Rh2LaGe2 (I4/mmm) by DFT-r2SCAN => ab-plane electron-phonon resistivity at 300 K 34.02 μΩ·cm, phonon contribution to the c-axis resistivity at 300 K 12.95 μΩ·cm, e-ph coupling constant 0.297, electronic mean free path at T = 300 K 8.510 nm
V2Ir3Sn (P4/mmm) by DFT-HSE06 (remark: doubtful: the cell is unstable against strain in DFT) => elastic stiffness coefficient c44 5.64 GPa, Hill-averaged Poisson ratio 0.430
Ir3Ru3W2 (P-6m2) by PBEsol+DMFT => theoretical energy band gap 0.00 eV
RbO3Br (R3m) by DFT-PBEsol => modulus of rigidity (Hill average) 13.28 GPa, E_VRH 32.64 GPa, elastic stiffness coefficient c11 44.62 GPa, elastic stiffness coefficient c12 12.95 GPa, elastic stiffness coefficient c13 11.97 GPa